First-principles data

## P absorbed interstitially just beneath the Ti5Si3(0001) surface with Si/Ti termination, 2.1 P atoms/nm², most stable site up to 2.15 Å deep
rev-vdW-DF2 results
vibrational wavenumber of P in the frozen host (lowest of its three modes): 356 cm^-1
wavenumber ν̃ of the second highest of three localised phosphorus vibrations in a static lattice: 395 cm^-1
wavenumber ν̃ of the highest of three localised phosphorus vibrations in a static lattice: 396 cm^-1